According to HSE06 ΔSCF on r²SCAN+rVV10 geometries, a surface Al atom (bonded to 3 O, and to I of the adsorbate; 0.8 Å above the adsorbate-free surface's top heavy atom; one of 3 alike) beside reacted SiI4 (split into I3Si (on Al and O) and I (on Al)) on bare (0001) surface of α-Al2O3 (areal coverage of 0.73 per square nanometer) (remark: its lab check passed, but had no case like this; its calibration, in a metal, may not carry over; other products may be lower) has a core-level Al 2p3/2 binding energy (from the vacuum level of the adsorbate-free surface, calibrated to one measured line) of 78.78 eV.